Within r2SCAN+rVV10 shifted to the HSE06 gap, Rb5US5 (C2/m) is found to have a calculated onset above band gap of 0.34 eV, an onset of direct absorption at 10 per μm of 3.06 eV, a direct absorption at 589 nm of 0.00 per μm and an efficiency of an ideal solar cell 0.5 μm thick by direct absorption of 5.5 %. Within r2SCAN shifted to the HSE06 gap + spin-orbit coupling, Li2PbGeSe2S2 (C2, monoclinic) is found to have a refractive index at long wavelengths of 2.70, an electronic permittivity of 7.29, a refractive index at 589 nm of 3.20, a birefringence at long wavelengths of 0.122, a birefringence at 589 nm of 0.403 and an onset of direct absorption at 1 per μm of 2.09 eV. Within DFT-r2SCAN, Sc2ZrC2 (R-3m, rhombohedral) is found to have a plasma frequency of 3.37 eV, a rms Fermi velocity of 4.20 ×10⁵ m/s, a resistivity times mean free path of 18.5 ×10⁻¹⁶ Ω m², a lowest plasma frequency of 1.25 eV, a highest plasma frequency of 4.03 eV and a resistivity times mean free path along best axis of 12.9 ×10⁻¹⁶ Ω m². AuSe2 (P21/m, monoclinic) was studied in DFT-r2SCAN, where its absorption of a small sphere in water (400 to 700 nm) equals 13 μm²/μm³ and its absorption of a small sphere in water (700 to 1350 nm) equals 3.1 μm²/μm³. YScSe2 (R-3m, rhombohedral) was studied in DFT-r2SCAN, where its electrons per atom (filled shells, Y 4d) equals 2.2, its electrons per atom (filled shells, Sc 3d) equals 2.0, its band centre from the Fermi level (filled shells, Sc 3d) equals -3.13 eV, its electrons per atom (filled shells, Se 4p) equals 4.7 and its band centre from the Fermi level (filled shells, Se 4p) equals -5.32 eV. SrRuRh2Ga4 (R-3m) was studied in DFT-r2SCAN, where its interband ε2 (3 eV) equals 11 and its interband ε2 (5 eV) equals 5.5. Sc3Co8Cu (R3m, rhombohedral) was studied in r2SCAN + spin-orbit coupling, where its magnetic anisotropy constant equals 0.73 MJ/m³, its magnetic anisotropy energy equals 0.090 meV per magnetic atom, its magnetic anisotropy field equals 2.4 T, its magnetic hardness parameter equals 1.23, its bound on the energy product equals 121 kJ/m³ and its spin magnetisation equals 0.78 T. Within DFT-r2SCAN, tungsten mononitride (WN) (Pnma, orthorhombic) is found to have a states at the Fermi level per eV per atom of its element (W 5d) of 0.56 and a states at the Fermi level per eV per atom of its element (N 2p) of 0.12. Within DFT-r2SCAN, Zr3RhIr2 (Immm) is found to have a bulk modulus of 190 GPa. PbSmCuSe3 (Cmcm, orthorhombic) was studied in DFT-HSE06 (remark: 4f levels left out), where its calculated least direct gap equals 2.10 eV, its calculated band gap with spin-orbit coupling equals 1.73 eV and its calculated least direct gap with spin-orbit coupling equals 2.00 eV. Within DFT-r2SCAN, La3CoPt (P21/c) is found to have a plasma frequency of 1.89 eV, a rms Fermi velocity of 2.18 ×10⁵ m/s, a resistivity times mean free path of 32.4 ×10⁻¹⁶ Ω m², a lowest plasma frequency of 1.75 eV, a highest plasma frequency of 2.05 eV and a resistivity times mean free path along best axis of 29.5 ×10⁻¹⁶ Ω m². Ti6Zn5Al (Cmmm, orthorhombic) was studied in DFT-r2SCAN, where its interband ε2 (0.5 eV) equals 41, its interband ε2 (0.75 eV) equals 31, its interband ε2 (1 eV) equals 27, its interband ε2 (1.25 eV) equals 25, its interband ε2 (1.5 eV) equals 30 and its interband ε2 (2 eV) equals 22.